Simulation summary

We ran rSCAN on TaMo (Cmmm) and found that its density of states within about 0.2 eV of the Fermi level is 0.684 states/eV per atom and its mean Fermi velocity is 6.837 10⁵ m/s.

We ran PET-OMat-S (machine-learned potential) on Co3Pd (Pmm2) and found that its volume is 12.1 Å³/atom.